DFT results

Task: estimate the r2SCAN result for AlRuO4 [P-421m].
Answer: largest atomic magnetic moment 1.42 μ_B, μ_0M 0.00 T and energy of the lowest non-ferromagnetic order relative to the ferromagnetic state -139 meV per magnetic atom

Q: What does r²SCAN+U give for NiCoFeO4 [Cm]?
A: The formation energy per atom is -1.38 eV per atom.

Task: estimate the r2SCAN result for potassium pyrophosphate [R3m].
Answer: total magnetic moment per atom 0.00 μB/atom

Q: What does r²SCAN+U+rVV10 give for Na2CrCl4 [P21/c]?
A: The calculated electronic band gap is 1.74 eV.

Task: estimate the r2SCAN result for IrThGe3 [I4mm].
Answer: density 10.91 g/cm³, atomisation energy per atom 5.59 eV per atom and total DOS at the Fermi energy 0.32 per eV per atom

Task: estimate the r²SCAN+U result for CrF3 [P6322].
Answer: average volume per atom 11.0 Å^3/atom

Task: estimate the PBE result for Mn2BiNaO6 [Ima2].
Answer: largest atomic magnetic moment 2.12 μ_B, μ_0M 0.00 T, Fermi-level spin polarization magnitude 0.0 % and energy of the lowest non-ferromagnetic order relative to the ferromagnetic state -6.8 meV per magnetic atom

Q: What does r2SCAN give for NiTeS [C2/m]?
A: The density is 6.21 g/cm³, the energy above the lowest-energy combination of other phases is 70 meV per atom, the atomisation energy per atom is 3.56 eV per atom and the total DOS at the Fermi energy is 0.47 per eV per atom.

Task: estimate the PBE result for PdIrMn2 [P4/mmm].
Answer: average volume per atom 14.4 Å^3/atom

Q: What does r²SCAN+rVV10 give for Se10I2 [C2]?
A: The E_latt is 242.6 kJ/mol.

Task: estimate the r²SCAN+rVV10 result for GaCd3Sb3 [P2_1/c].
Answer: average volume per atom 29.0 Å^3/atom

Q: What does r²SCAN+D4 give for WSBr [F-43m]?
A: The average volume per atom is 20.6 Å^3/atom.